Calculated properties

crystal, system, functional, remark, Ω_cell × rms electron–dopant matrix element Mkk′ for k and k′ 1.32 Å⁻¹ apart at 0.00 eV from the band edge [eV Å³]
"2H-MoS2:O (P63/mmc, [O] = 7.7×10²⁰ cm⁻³, 2.08% of S sites)", "periodically doped bulk layered solid, neutral dopants, cell held at the pristine r2SCAN+rVV10 size and shape, no spin-orbit interaction", r²SCAN on r²SCAN+rVV10 geometries, not checked against measurements, 40